Calculated properties

Task: estimate the r²SCAN result for an O atom (bonded to 3 In and 1 Ga; 2.61 Å from the defect) at interstitial H (charge +1; as a hydroxyl; nearest metals Ga at 2.4 Å, Zn at 2.6 Å, Ga at 2.6 Å, In at 2.7 Å and In at 2.7 Å) in a-InGaZnO4 cooled at a rate of 270 × 10¹² K/s (remark: not checked against measurements; a learned potential made the glass; without the cell's charged background, about 0.2 eV higher per unit of positive charge; with the core hole its sign may differ).
Answer: initial-state O 1s binding-energy shift (relative to its element's mean in the defect-free film) 0.41 eV and initial-state O 1s binding-energy shift (relative to the same atom without the defect) 0.04 eV